Calculated properties

Task: estimate the DFT (PBEsol) result for YAgS2 (space group C2).
Answer: hole eff. mass (directional harmonic avg.) 0.587 mₑ, G_VRH 27.29 GPa, Hill-averaged Young's modulus 73.15 GPa, Poisson's ratio (Voigt–Reuss–Hill average) 0.340 and polycrystalline longitudinal sound velocity 4.698 km/s

Q: What does LMBJ give for CsLaTi2O6 (space group C2/m) (remark: doubtful)?
A: The hole eff. mass (directional harmonic avg.) is 1.566 mₑ.

Task: estimate the DFT-LDA result for ordered Sc0.25Ga0.5Al0.25N (space group P3m1).
Answer: hole eff. mass (directional harmonic avg.) 0.618 mₑ

Q: What does SG4 give for NaAg3Br3I (space group P4/mmm)?
A: The hole eff. mass (directional harmonic avg.) is 0.399 mₑ, the G_VRH is 10.95 GPa, the Hill-averaged Young's modulus is 30.08 GPa, the maximum phonon frequency at Γ (simulation cell) is 202.6 cm-1, the Poisson's ratio (Voigt–Reuss–Hill average) is 0.373 and the polycrystalline longitudinal sound velocity is 2.998 km/s.

Q: What does DFT (r2SCAN) give for SnZrSe4 (space group I-4)?
A: The hole eff. mass (directional harmonic avg.) is 0.883 mₑ.

Task: estimate the DFT (r2SCAN) result for ScAuSe2 (space group P-3m1).
Answer: hole eff. mass (directional harmonic avg.) 0.237 mₑ

Task: estimate the DFT (PBEsol) result for Ca4PBiBr2 (space group P2/m).
Answer: hole eff. mass (directional harmonic avg.) 0.354 mₑ, G_VRH 17.53 GPa, Hill-averaged Young's modulus 44.37 GPa, Poisson's ratio (Voigt–Reuss–Hill average) 0.266 and polycrystalline longitudinal sound velocity 3.700 km/s

Q: What does DFT (r2SCAN) give for In2ScAlO6 (space group R-3)?
A: The hole eff. mass (directional harmonic avg.) is 2.139 mₑ.